Calculated properties

Task: estimate the RPBE result for B at the bcc-Mo Σ17 (530)[001] symmetric tilt grain boundary (one impurity atom per 0.87 nm²) (remark: the same calculation in r2SCAN missed its lab check).
Answer: segregation energy from an interstitial site in bulk Mo (negative if bound) (most stable site) -2.95 eV

Q: What does scalar-relativistic MP2 give for an isolated neutral B–V atom pair (lowest state found, referenced to the free atoms) (remark: not checked against measurements; less sure, as one determinant describes the pair poorly)?
A: The interaction energy (0.9 Å apart) is 30.32 eV.

Q: What does rev-vdW-DF2 give for O adatom on Ru(0001) precovered with 11.8 O atoms per nm² (slab cell with a surface area of 1.02 nm²) (remark: this method missed its lab check on clean surfaces)?
A: The formation energy (against H2O(g) and H2(g)) is 0.56 eV and the change in adsorption energy from the clean surface (positive if weaker) is 1.19 eV.

Q: What does TASK give for an N dangling bond (backed by two Si) near the interface of Si3N4 on the polar faces of Al0.25Ga0.75N (3.3 Å into the amorphous Si3N4 from interface 1, the metal face, (0001), of Al0.25Ga0.75N against Si3N4) (remark: one site in one model; one charge is only metastable; the glass itself may hold the carrier; the defect moves or rebonds away from this site; the same calculation in HSE06 missed its lab check)?
A: The transition level above valence band of Al0.25Ga0.75N (0/-1) is 0.29 eV.

Q: What does PBEsol give for a kink in a close-packed, triangular-microfaceted step of type B bounding the (111) terrace of Ir [Fm$\bar{3}$m, cubic] (Ir atom with coordination number 10 (cutoff 3.25 Å) on the unreconstructed (13 15 7) vicinal surface, kink spacing 9.5 Å, terrace width 7.8 Å)?
A: The outward displacement from the bulk site (normal to the vicinal surface) is 0.03 Å, the mean change in its bond lengths from the bulk is 0.1 % and the centre of its occupied d states (relative to the Fermi level) is -3.30 eV.

Task: estimate the r2SCAN on r2SCAN+rVV10 geometries result for a Zn atom (bonded to 2 C, and to 2 Al of the surface) of intact adsorbed ZnMe2 on pristine NiAl (110) facet (at a coverage of 1.08/nm²) (remark: at best metastable, as a reacted form is lower).
Answer: Bader charge of Zn (ground state) 0.53 e, Bader charge of Zn (with the core hole, counting its charge) 0.79 e and adsorbate's gain of Bader electrons with the core hole (which overstates the charge transfer) 0.75

Q: What does r2SCAN+rVV10 give for a surface Co atom (bonded to 9 Co, and to Cl and Mo of the adsorbate; 0.3 Å above the adsorbate-free surface's top heavy atom) beside the adsorbed product of the step MoO2Cl* → MoO2* + Cl* (earlier: MoO2Cl2 dissociates at its bond to Cl) on pristine Co(0001) (at a coverage of 1.19/nm²) (remark: the product may have lower forms)?
A: The shortest bond length Co-Co is 2.38 Å, the longest bond length Co-Co is 2.63 Å, the bond length Co-Cl (to the adsorbate) is 2.37 Å and the bond length Co-Mo (to the adsorbate) is 2.77 Å.

Task: estimate the DLPNO-CCSD(T)/CBS//B3LYP-D4 plus ωB97M-V/SMD solvation result for aqueous-phase Si–C bond cleavage by H2O in Si(OH)$_{3}$-CH$_{2}$SiH$_{3}$ (SiC or SiCO cluster model) (1 further explicit water, in pure water, direct path with no adduct) (remark: this method missed its lab check).
Answer: Gibbs energy barrier at 25 °C (largest rise from the reactants or any minimum reached first) 204.4 kJ/mol and log10 of the Eyring rate per bond in s⁻¹ (25 °C, in pure water) -23.0